DFT results

rhombohedral AsB2N [R3m] by DFT (PBE) => near-Fermi-level density of states (DOS, window half-width ≈ 0.4 eV) 0.049 states/eV per atom
wurtzite MgSe by BLYP+D3 => average electron effective mass 0.20 m_0